First-principles data

Within HSE06-D3(BJ)//r2SCAN+rVV10 with a ωB97M-V cluster correction, the reaction Zn-O-H* + SiH(NMe2)3 → Zn-O-SiH(NMe2)2* + HNMe2 (next cycle's ligand exchange; following O-H* + ZnMe2 → O-ZnMe* + CH4 and then O-ZnMe* + H2O → O-Zn(OH)* + CH4; the grafted Zn is bonded to one O and one OH of the surface) on (101) face of α-cristobalite (SiO2) bearing 4.9 single silanols (≡Si–OH) per square nanometre (in-plane supercell area of 1.63 nm²) (remark: r2SCAN+rVV10 missed its lab check on barriers; a higher saddle may lie on the way; the barrier may be largely the molecule's release from another site; the by-product is still bonded; the reference surface relaxed to a lower form) is found to have a reverse barrier (from the adsorbed products) of 0.03 eV.
The etch step (*Si)GeH3 + *Ge-H → *Si + *Ge + GeH4(g) (GeH4 leaving, with a neighbour's H; once the site has reacted with 2 H2) on (100) surface of Si0.5Ge0.5 in the 2×1 reconstruction with one H at each end of every dimer (initial d(Ge-H) = 1.53, 1.53, 1.54 Å and d(Ge-Si) = 2.40 Å at the reacting Ge, 2.40 Å bond broken, cell area 1.22 nm²) was studied in r2SCAN+rVV10 (remark: this method missed its lab check on barriers; may include the relief of strain in an etched pit; one random arrangement of the alloy), where its reverse barrier (from the adsorbed products) equals 0.54 eV.
Within ωB97M-V//r2SCAN+rVV10, the ligand transfer Cl* + CF3COOH → CF3COO* + HCl, which hands CF3COO to a top Hf atom (originally bonded to 4 O and 3 Cl) on Cl-covered monoclinic HfO2(-111), 9.2 Cl atoms/nm² (surface area of 1.31 nm² per cell) (remark: r2SCAN+rVV10 missed its lab check on barriers; a far lower form of the product probably exists; a lower path may exist; includes the strain of a crowded layer) is found to have a reverse barrier (from the adsorbed products) of 1.34 eV.
The etch step I(g) → I (on its neighbour Ge), with the surface's Ge-Ge (the named bond) parted, and Ge-H formed (the first reaction of I• near the Ge-Ge dimer bond of (*Ge)2(*GeH)GeI) on Ge(100)-(2×1), with one H on each dimer atom (1.28 nm² cell) was studied in RPBE//r2SCAN+rVV10 (remark: r2SCAN+rVV10 missed its lab check on barriers; a barrierless path may exist; another bond may react more easily; its electronic state is in doubt; semilocal DFT tends to lower or remove radicals' barriers), where its reverse barrier equals 0.51 eV.